Q: What does DD-PBE0 on HSE06 geometries give for In on Ga's site next to Mg on Ga's site in wurtzite GaN (P63mc) (charge 0, spin 1/2, about C1 symmetry, nucleus: Ga with 4 N at 1.91 to 1.96 Å, 1.91 Å from the atom with the most spin, the highest in isotropic coupling's size of 3 such) (remark: may not be the lowest state of this charge; the cell is far too small for this state; sensitive to the k-mesh)?
A: The nuclear quadrupole coupling constant (NQCC) of gallium-69 is -11.5 MHz and the net unpaired spin inside the atomic Voronoi polyhedron is -0.002 electrons.